Computed values

As measured, Fe (Im-3m) has a saturation moment per atom of 2.22 μB (ground state). At the MS2 level, alpha-iron shows a magnetic moment per atom of 2.13 μB/atom.

According to PBE, NiPd(100) surface (C2/m, monoclinic) (17.4 Å film) has a magnetic moment per atom of 0.56 μB/atom.

At the LDA level, a (010) thin film of CoFe (about 10 Å thick ({110} on the underlying cubic axes)) shows a magnetic moment per atom of 2.18 μB/atom.

At the r2SCAN+rVV10 level, the (010) surface of CoAs (Pnma) (5.2 Å film) shows a magnetic moment per atom of 0.31 μB/atom.